{"compound": "wurtzite-type AlN doped with silicon on 4.17% of the cation sites and carbon on 4.17% of the anion sites", "system": "fully relaxed, single Al46Si2C2N46 SQS", "method": "r²SCAN+rVV10", "effective coordination number of C": 3.8, "mean bond length of C [Å]": 1.883}
{"compound": "antipolar Pbca-ZrO2 with 6.25% of the host cations replaced by carbon", "system": "fully relaxed, single Zr30C2O64 SQS", "method": "r²SCAN+rVV10", "effective coordination number of C": 3.0, "mean bond length of C [Å]": 1.289, "effective coordination number of Zr": 6.7, "mean bond length of Zr [Å]": 2.144, "effective coordination number of O": 3.1, "mean bond length of O [Å]": 2.058}
{"compound": "tetragonal P42/nmc HfO2 with C substituting 6.25% of the cations", "system": "fully relaxed, single Hf30C2O64 SQS", "method": "r²SCAN+rVV10", "remark": "the tetragonal cell is distorted, and is tetragonal only on average", "effective coordination number of C": 3.0, "mean bond length of C [Å]": 1.291, "effective coordination number of Hf": 6.4, "mean bond length of Hf [Å]": 2.120, "effective coordination number of O": 3.1, "mean bond length of O [Å]": 2.042}